DFT results

r²SCAN+rVV10 predicts that AlGeLiS4 [No. 82] has a density of 2.65 g/cm³, an energy above competing phases of 12 meV/atom and a cohesive energy of 4.10 eV/atom.
r²SCAN predicts that NaGaP [C2/m] has a density of 3.21 g/cm³, an energy above competing phases of -11 meV/atom and a cohesive energy of 2.94 eV/atom.
r²SCAN predicts that half-Heusler CoSbZr has a density of 8.09 g/cm³, an energy above competing phases of -222 meV/atom and a cohesive energy of 5.09 eV/atom.
r²SCAN gives InLiO2 [No. 141] a density of 5.86 g/cm³, an energy above competing phases of -42 meV/atom and a cohesive energy of 4.36 eV/atom.
r²SCAN gives Ba3P14 [P21/c] a density of 3.18 g/cm³, an energy above competing phases of -19 meV/atom and a cohesive energy of 3.78 eV/atom.
r²SCAN predicts that Ag2F3 [R-3c] has a density of 5.94 g/cm³, an energy above competing phases of 54 meV/atom, a cohesive energy of 2.87 eV/atom and a states at Fermi level of 0.60 per eV per atom.
r²SCAN gives AgVI3 [Pnma] a density of 5.22 g/cm³, an energy above competing phases of 73 meV/atom and a cohesive energy of 2.84 eV/atom.
PBEsol gives Al5CoMn [No. 63] a density of 4.30 g/cm³, an energy above competing phases of 19 meV/atom and a states at Fermi level of 0.44 per eV per atom.
r²SCAN+rVV10 predicts that wurtzite GaN [No. 186] has a density of 6.15 g/cm³, an energy above competing phases of -690 meV/atom and a cohesive energy of 4.63 eV/atom. When GaN (P63mc) is measured, the density is 6.1 g/cm³ (hexagonal, 293 K) and the cohesive energy is 4.48 eV per atom (printed per chemical bond, four bonds per atom pair).
r²SCAN predicts that H8NaNi4 [No. 119] has a density of 4.15 g/cm³, an energy above competing phases of 120 meV/atom, a cohesive energy of 2.93 eV/atom and a states at Fermi level of 0.20 per eV per atom.
r²SCAN gives NiO4V [No. 15] a density of 4.35 g/cm³, an energy above competing phases of 61 meV/atom and a cohesive energy of 5.30 eV/atom.
r²SCAN predicts that BKLi2O3 [No. 62] has a density of 2.28 g/cm³, an energy above competing phases of -4 meV/atom and a cohesive energy of 5.00 eV/atom. Experiment gives it a density of 2.25 g/cm³ (single crystal, calculated from the measured cell, X-ray diffraction).
r²SCAN+rVV10 gives As2CuGa3Te2 [No. 115] a density of 5.71 g/cm³, an energy above competing phases of 16 meV/atom and a cohesive energy of 3.41 eV/atom.
r²SCAN+rVV10 predicts that GeTeTi [No. 71] has a density of 6.82 g/cm³, an energy above competing phases of 150 meV/atom, a cohesive energy of 4.32 eV/atom and a states at Fermi level of 0.54 per eV per atom.
r²SCAN predicts that K3Ga2As2 [Immm] has a density of 3.26 g/cm³, an energy above competing phases of -12 meV/atom, a cohesive energy of 2.55 eV/atom and a states at Fermi level of 0.27 per eV per atom.
r²SCAN+rVV10 predicts that chalcopyrite AgInSe2 [No. 122] has a density of 5.73 g/cm³, an energy above competing phases of -18 meV/atom and a cohesive energy of 3.30 eV/atom. In experiments on it, the density is 5.81 g/cm³ (chalcopyrite, X-ray) and the cohesive energy is 3.122 eV per atom (mass spectrometry).
r²SCAN predicts that Ra6Sr7H26 [C2/m] has a density of 4.51 g/cm³, an energy above competing phases of 105 meV/atom and a cohesive energy of 2.60 eV/atom.
r²SCAN gives Pb4Pd15Sc [No. 123] a density of 12.29 g/cm³, an energy above competing phases of 0 meV/atom, a cohesive energy of 4.26 eV/atom and a states at Fermi level of 0.16 per eV per atom.
r²SCAN predicts that ScNi5 [P6/mmm] has a density of 7.50 g/cm³, an energy above competing phases of 14 meV/atom, a cohesive energy of 4.81 eV/atom and a states at Fermi level of 0.71 per eV per atom.
r²SCAN+rVV10 gives AsCsH2O4 [No. 43] a density of 3.67 g/cm³, an energy above competing phases of -11 meV/atom and a cohesive energy of 3.99 eV/atom. Experiment gives AsCsH2O4 (I-42d) a density of 3.53 g/cm³ (single crystal).
r²SCAN predicts that distorted-rutile NbO2 [No. 88] has a density of 5.88 g/cm³, an energy above competing phases of -20 meV/atom and a cohesive energy of 6.83 eV/atom. Experimentally, it has a density of 5.9 g/cm³ (single crystal, 293 K) and a cohesive energy of 6.9272 eV per atom (tetragonal, 0 K).
r²SCAN predicts that SrRh4Si3 [P4/mmm] has a density of 7.29 g/cm³, an energy above competing phases of 28 meV/atom, a cohesive energy of 5.60 eV/atom and a states at Fermi level of 0.34 per eV per atom.
r²SCAN+rVV10 predicts that CdAl4As4Se [R3m] has a density of 4.21 g/cm³, an energy above competing phases of 9 meV/atom and a cohesive energy of 3.75 eV/atom.
r²SCAN+rVV10 predicts that AgF6P [No. 225] has a density of 3.17 g/cm³, an energy above competing phases of 58 meV/atom and a cohesive energy of 3.92 eV/atom.
r²SCAN predicts that In2Bi [P63/mmc] has a density of 8.38 g/cm³, an energy above competing phases of 85 meV/atom, a cohesive energy of 2.33 eV/atom and a states at Fermi level of 0.42 per eV per atom.
r²SCAN predicts that Al5Mn4 [No. 164] (non-spin-polarized) has a density of 5.29 g/cm³, a cohesive energy of 3.37 eV/atom and a states at Fermi level of 1.286 per eV per atom.
r²SCAN predicts that BCuIr [No. 43] has a density of 12.62 g/cm³, an energy above competing phases of -40 meV/atom, a cohesive energy of 5.95 eV/atom and a states at Fermi level of 0.16 per eV per atom.
LAK predicts that SrBe2P2 [I4/mmm] has a density of 3.27 g/cm³ and an energy above competing phases of -104 meV/atom.
r²SCAN predicts that Al2Bi6Ca5 [No. 55] has a density of 6.22 g/cm³, an energy above competing phases of -4 meV/atom, a cohesive energy of 3.16 eV/atom and a states at Fermi level of 0.18 per eV per atom.
r²SCAN+U predicts that popovite (As2Cu5O10) has a density of 5.30 g/cm³ and an energy above competing phases of 8 meV/atom.
r²SCAN gives GeMn5 [No. 2] a density of 6.72 g/cm³, an energy above competing phases of 60 meV/atom, a cohesive energy of 3.39 eV/atom and a states at Fermi level of 0.65 per eV per atom.
r²SCAN+rVV10 gives In2Sb4SnZn [No. 121] a density of 5.69 g/cm³, an energy above competing phases of 5 meV/atom and a cohesive energy of 2.84 eV/atom.